Simulation summary

We ran QSGW on zinc-blende MgSe (F-43m) (+2.25% biaxial strain in the (111) plane, other dimensions held) and found that its calculated direct gap E_g,dir is 4.697 eV. Experiment gives unstrained MgSe (zinc blende, F-43m) a band gap of 4.05 eV (300 K).